DFT results

Crystal; Symmetry; Method; Result
HgGa₄P₄Se; R3m; r²SCAN+rVV10; "mass density 5.28 g cm⁻³; energy relative to competing phases 29 meV/atom; cohesive energy 3.41 eV per atom"
Ag₂BeSnS₄; I4̄; r²SCAN; "mass density 4.61 g cm⁻³; energy relative to competing phases 2 meV/atom; cohesive energy 3.61 eV per atom"
Ca3CdO4; Cmmm; r²SCAN+rVV10; "mass density 4.59 g cm⁻³; energy relative to competing phases 1 meV/atom; cohesive energy 5.22 eV per atom"
Ti₃Pd₂; P4/mmm; PBEsol; "mass density 7.74 g cm⁻³; energy relative to competing phases 52 meV/atom; total DOS at the Fermi energy 1.12 per eV per atom"
Tl₂Cu₂ZrS₄; C2/m; r²SCAN+rVV10; "mass density 6.76 g cm⁻³; energy relative to competing phases 8 meV/atom; cohesive energy 4.36 eV per atom"
Ca(SH)I; P6₃mc; r²SCAN+rVV10; "mass density 3.08 g cm⁻³; energy relative to competing phases 15 meV/atom; cohesive energy 3.64 eV per atom"
CdClF; P4/nmm; r²SCAN+rVV10; "mass density 5.62 g cm⁻³; energy relative to competing phases 56 meV/atom; cohesive energy 3.10 eV per atom"
Nb₅Cu₄Si₄; I4/m; r²SCAN; "mass density 7.42 g cm⁻³; energy relative to competing phases -14 meV/atom; cohesive energy 5.64 eV per atom; total DOS at the Fermi energy 0.28 per eV per atom"